Crystal	Symmetry	Method	Result
Y2RuGa2	C2/m	r2SCAN	Ga 4p PDOS per atom integrated over occupied states 2.3; occupied Ga 4p band center relative to the Fermi level -2.21 eV
CdGaBO4	#82	r2SCAN	B 2p PDOS per atom integrated over occupied states 1.0; normalized first moment of the occupied B 2p projected density of states about the VBM -4.80 eV; O 2p PDOS per atom integrated over occupied states 5.0; normalized first moment of the occupied O 2p projected density of states about the VBM -2.54 eV
ScFe2BP	#107	r2SCAN	P 3p PDOS per atom integrated over occupied states 3.8; occupied P 3p band center relative to the Fermi level -5.30 eV
NpI2Cl5	#2	r2SCAN+rVV10	Np 6d PDOS per atom integrated over occupied states 2.1; Np 5f PDOS per atom integrated over occupied states 3.8; normalized first moment of the occupied Np 5f projected density of states about the VBM -0.82 eV; I 5p PDOS per atom integrated over occupied states 4.7; normalized first moment of the occupied I 5p projected density of states about the VBM -2.40 eV; Cl 3p PDOS per atom integrated over occupied states 5.3